Computed values

We ran r2SCAN on TlFeS2 (space group C2/m, monoclinic) and found that its mean atoms-in-molecules (AIM) charge on Tl is 0.67 e, its mean atoms-in-molecules (AIM) charge on Fe is 1.08 e and its mean atoms-in-molecules (AIM) charge on S is -0.88 e.
When C13H10ClNO2 (space group P1, triclinic) is calculated with r2SCAN+rVV10, the mean atoms-in-molecules (AIM) charge on C is 0.25 e, the mean atoms-in-molecules (AIM) charge on H is 0.07 e, the mean atoms-in-molecules (AIM) charge on O is -1.21 e, the mean atoms-in-molecules (AIM) charge on N is -1.29 e and the mean atoms-in-molecules (AIM) charge on Cl is -0.25 e.
We ran r2SCAN+U on manganese tungstate (MnWO4) (space group I-4m2, tetragonal) and found that its mean atoms-in-molecules (AIM) charge on Mn is 1.58 e, its mean atoms-in-molecules (AIM) charge on W is 3.27 e and its mean atoms-in-molecules (AIM) charge on O is -1.21 e.
When RbBaCrS4 (space group P2_1/m, monoclinic) is calculated with r2SCAN+rVV10, the mean atoms-in-molecules (AIM) charge on Rb is 0.84 e, the mean atoms-in-molecules (AIM) charge on Ba is 1.48 e, the mean atoms-in-molecules (AIM) charge on Cr is 1.35 e and the mean atoms-in-molecules (AIM) charge on S is -0.92 e.
We ran r2SCAN on SrNiP (space group P6_3/mmc, hexagonal) and found that its mean atoms-in-molecules (AIM) charge on Sr is 1.38 e, its mean atoms-in-molecules (AIM) charge on Ni is -0.25 e and its mean atoms-in-molecules (AIM) charge on P is -1.13 e.
We ran r2SCAN on Mg2AgAuAs2 (space group Pm) and found that its mean atoms-in-molecules (AIM) charge on Mg is 1.64 e, its mean atoms-in-molecules (AIM) charge on Ag is -0.65 e, its mean atoms-in-molecules (AIM) charge on Au is -1.15 e and its mean atoms-in-molecules (AIM) charge on As is -0.74 e.
We ran r2SCAN on BaSbO(BO3) (space group Pnma, orthorhombic) and found that its mean atoms-in-molecules (AIM) charge on Ba is 1.66 e, its mean atoms-in-molecules (AIM) charge on Sb is 1.85 e, its mean atoms-in-molecules (AIM) charge on B is 2.40 e and its mean atoms-in-molecules (AIM) charge on O is -1.48 e.
When SrPd2Ge (space group P6_3/mmc, hexagonal) is calculated with r2SCAN, the mean atoms-in-molecules (AIM) charge on Sr is 1.42 e, the mean atoms-in-molecules (AIM) charge on Pd is -0.67 e and the mean atoms-in-molecules (AIM) charge on Ge is -0.08 e.
When Pt3InB (space group R-3m, rhombohedral) is calculated with r2SCAN, the mean atoms-in-molecules (AIM) charge on Pt is -0.49 e, the mean atoms-in-molecules (AIM) charge on In is 0.97 e and the mean atoms-in-molecules (AIM) charge on B is 0.50 e.
When MgPt3Ga3 (space group R-3, rhombohedral) is calculated with r2SCAN, the mean atoms-in-molecules (AIM) charge on Mg is 1.63 e, the mean atoms-in-molecules (AIM) charge on Pt is -1.17 e and the mean atoms-in-molecules (AIM) charge on Ga is 0.62 e.
We ran r2SCAN+rVV10 on CuC10N2H6I4Cl2 (space group P-1, triclinic) and found that its mean atoms-in-molecules (AIM) charge on Cu is 1.01 e, its mean atoms-in-molecules (AIM) charge on C is 0.14 e, its mean atoms-in-molecules (AIM) charge on N is -1.31 e, its mean atoms-in-molecules (AIM) charge on H is 0.11 e, its mean atoms-in-molecules (AIM) charge on I is 0.20 e and its mean atoms-in-molecules (AIM) charge on Cl is -0.63 e.
We ran r2SCAN on CsSrRhO3 (space group C2/m, monoclinic) and found that its mean atoms-in-molecules (AIM) charge on Cs is 0.81 e, its mean atoms-in-molecules (AIM) charge on Sr is 1.59 e, its mean atoms-in-molecules (AIM) charge on Rh is 1.08 e and its mean atoms-in-molecules (AIM) charge on O is -1.16 e.
When ZrCo4In (space group F-43m) is calculated with r2SCAN, the mean atoms-in-molecules (AIM) charge on Zr is 1.51 e, the mean atoms-in-molecules (AIM) charge on Co is -0.40 e and the mean atoms-in-molecules (AIM) charge on In is 0.08 e.
We ran r2SCAN on MnInCrSe3 (space group Cmcm) and found that its mean atoms-in-molecules (AIM) charge on Mn is 1.01 e, its mean atoms-in-molecules (AIM) charge on In is 0.65 e, its mean atoms-in-molecules (AIM) charge on Cr is 1.21 e and its mean atoms-in-molecules (AIM) charge on Se is -0.96 e.
When Zn2SnS4 (space group I-42m, tetragonal) is calculated with r2SCAN, the mean atoms-in-molecules (AIM) charge on Zn is 0.96 e, the mean atoms-in-molecules (AIM) charge on Sn is 1.60 e and the mean atoms-in-molecules (AIM) charge on S is -0.88 e.
When ScFeRuSi2 (space group I-4m2, tetragonal) is calculated with r2SCAN, the mean atoms-in-molecules (AIM) charge on Sc is 1.63 e, the mean atoms-in-molecules (AIM) charge on Fe is 0.13 e, the mean atoms-in-molecules (AIM) charge on Ru is -1.18 e and the mean atoms-in-molecules (AIM) charge on Si is -0.29 e.
When Na2VF5 (space group C2/c) is calculated with r2SCAN+U, the mean atoms-in-molecules (AIM) charge on Na is 0.91 e, the mean atoms-in-molecules (AIM) charge on V is 2.12 e and the mean atoms-in-molecules (AIM) charge on F is -0.79 e.
We ran r2SCAN on Mn2Ru (space group Cmcm, orthorhombic) and found that its mean atoms-in-molecules (AIM) charge on Mn is 0.47 e and its mean atoms-in-molecules (AIM) charge on Ru is -0.93 e.
When Y5GaAl4 (space group P4/mmm) is calculated with r2SCAN, the mean atoms-in-molecules (AIM) charge on Y is 1.36 e, the mean atoms-in-molecules (AIM) charge on Ga is -1.44 e and the mean atoms-in-molecules (AIM) charge on Al is -1.34 e.
We ran r2SCAN on CaLaIrGe2 (space group C2/m, monoclinic) and found that its mean atoms-in-molecules (AIM) charge on Ca is 1.38 e, its mean atoms-in-molecules (AIM) charge on La is 1.42 e, its mean atoms-in-molecules (AIM) charge on Ir is -1.45 e and its mean atoms-in-molecules (AIM) charge on Ge is -0.67 e.
When Cu(O2)F (space group C222_1, orthorhombic) is calculated with r2SCAN+rVV10, the mean atoms-in-molecules (AIM) charge on Cu is 1.31 e, the mean atoms-in-molecules (AIM) charge on O is -0.31 e and the mean atoms-in-molecules (AIM) charge on F is -0.69 e.
When strontium peroxide (SrO2) (space group I4/mmm, tetragonal) is calculated with r2SCAN, the mean atoms-in-molecules (AIM) charge on Sr is 1.64 e and the mean atoms-in-molecules (AIM) charge on O is -0.82 e.
When Na5V3F14 (space group Cccm, orthorhombic) is calculated with r2SCAN+U, the mean atoms-in-molecules (AIM) charge on Na is 0.92 e, the mean atoms-in-molecules (AIM) charge on V is 2.11 e and the mean atoms-in-molecules (AIM) charge on F is -0.78 e.
We ran r2SCAN on Pd6GaSn (space group P4/mmm, tetragonal) and found that its mean atoms-in-molecules (AIM) charge on Pd is -0.26 e, its mean atoms-in-molecules (AIM) charge on Ga is 0.68 e and its mean atoms-in-molecules (AIM) charge on Sn is 0.89 e.